Compound; Symmetry; Case; Theory; Remark; E_f [eV]
Sr6N2OF3; C2/m; neutral missing F atom (VF) (site 1 of 2), 36-atom cell, from the pure elements; r2SCAN; -; 5.71
Ag6ZnSn2; Immm; neutral Zn-on-Ag antisite defect (ZnAg) (11-fold site), 27-atom cell, from the pure elements; HSE06; doubtful: it includes the strain energy of another functional's geometry; -0.06
melilite-type Be2Y2SiO7; -; neutral Be-on-Si antisite defect (BeSi), 48-atom cell, from the pure elements; r2SCAN; -; 6.85
ScAs; P63/mmc; neutral As interstitial (As(i)), 32-atom cell, Sc-rich; PBEsol; -; 4.30
NbMoAg2Al4; Pmm2; neutral missing Al atom (VAl) (site 1 of 4), 32-atom cell, from the pure elements; HSE06; doubtful: it includes the strain energy of another functional's geometry; 3.02
La2Rh4GaSn3; P-4m2; neutral missing Sn atom (VSn) (5-fold site), 30-atom cell, from the pure elements; r2SCAN; -; 2.72
InGa3Al2N6; C222; neutral Ga interstitial, 24-atom cell, from the pure elements; r²SCAN+D3(BJ)-ATM; -; 8.22
FrY2F7; Cmmm; neutral Fr interstitial, 30-atom cell, from the pure elements; HSE06; doubtful: it includes the strain energy of another functional's geometry; 4.12
Mg2Pd5Au5; C2/m; neutral missing Au atom (VAu) (next to 3 Au, 2 Mg and 7 Pd), 36-atom cell, from the pure elements; HSE06; doubtful: it includes the strain energy of another functional's geometry; 1.41
Nb2VW; P4/mmm; neutral V-on-Nb antisite, 32-atom cell, from the pure elements; r2SCAN; "not the ground state; doubtful"; 0.15
Sr2Au3Ga6; P31m; neutral Ga interstitial (Ga(i)), 33-atom cell, from the pure elements; LDA; doubtful: it includes the strain energy of another functional's geometry; 0.47
Rh4Sn5; Fmmm; neutral Sn-on-Rh antisite defect (SnRh) (site 3 of 3), 36-atom cell, Rh-rich; r2SCAN; -; 2.87
ordered In0.75Ga0.25P0.75Sb0.25; Amm2; neutral Ga interstitial (Ga(i)), 32-atom cell, from the pure elements; r²SCAN+D3(BJ); doubtful: it includes the strain energy of another functional's geometry; 2.55
Hf2Ti6C5; Cm; neutral missing C atom (VC) (site 1 of 4), 26-atom cell, from the pure elements; PBEsol; -; 3.00
Mg2AuIn; P4/mmm; neutral missing Mg atom (VMg), 32-atom cell, from the pure elements; PBEsol; -; 1.20
GaSI; Pmn21; neutral missing I atom (VI), 36-atom cell, from the pure elements; vdW-DF2; doubtful: it includes the strain energy of another functional's geometry; 0.69
Ca2Ir2Al3; C2/m; neutral missing Ca atom (VCa), 28-atom cell, from the pure elements; OFR2; doubtful: it includes the strain energy of another functional's geometry; 2.90
YTaGe; I4/mmm; neutral Ta interstitial (Ta(i)), 30-atom cell, from the pure elements; PBEsol; -; 4.43
TiNbCo5Al; P4/mmm; neutral missing Nb atom (VNb), 32-atom cell, from the pure elements; MACE-MPA-0 (machine-learned potential); -; 3.13
IrBiO4; P-1; neutral Ir-on-Bi antisite, 36-atom cell, from the pure elements; r²SCAN+SOC; doubtful: it includes the strain energy of another functional's geometry; 2.56
Cs5F4Cl; C2/m; neutral H at an interstitial site (H(i)), 30-atom cell, from the pure elements; PBEsol; doubtful: the cell's symmetry or starting geometry may have kept it from a lower structure; 2.92
U2AsN2; P-3m1; neutral missing U atom (VU), 30-atom cell, from the pure elements; LDA; doubtful: it includes the strain energy of another functional's geometry; 4.86
ordered MgIn4.5Ga0.5; P4/mmm; neutral missing In atom (VIn) (site 3 of 4), 24-atom cell, from the pure elements; PBEsol; doubtful; 0.49
SnPtS4; P-3m1; neutral H at an interstitial site (H(i)), 36-atom cell, from the pure elements; PET-OMat-S+D3(BJ) (machine-learned potential); -; 0.44
TiTe; I41md; neutral Te interstitial (Te(i)), 36-atom cell, Te-rich; BEEF-vdW; -; 5.18
Zr3Co2In3; P31m; neutral In-on-Co antisite defect (InCo), 24-atom cell, from the pure elements; HSE06; doubtful: it includes the strain energy of another functional's geometry; 0.31
Sr2MgIn7; P-4m2; neutral Sr interstitial (Sr(i)), 40-atom cell, from the pure elements; MS-PBEl; doubtful: it includes the strain energy of another functional's geometry; 2.16
Ag4Zn3; Cmmm; neutral Zn vacancy, 28-atom cell, Zn-rich; HSE06; doubtful: it includes the strain energy of another functional's geometry; 0.34
FrLiPo; P4/nmm; neutral Fr vacancy, 24-atom cell, from the pure elements; HSE06; doubtful: it includes the strain energy of another functional's geometry; 2.53
ordered CdSe0.625Te0.375; P3m1; neutral missing Cd atom (VCd) (site 2 of 8), 48-atom cell, from the pure elements; WC; doubtful: it includes the strain energy of another functional's geometry; 2.02
HfZr3; Pmm2; neutral Zr vacancy (site 3 of 3), 32-atom cell, Hf-rich; MACE-MPA-0 (machine-learned potential); -; 2.43
KYIn2Cl6; R3; neutral missing In atom (VIn) (site 2 of 2), 30-atom cell, from the pure elements; LDA; doubtful: it includes the strain energy of another functional's geometry; 1.21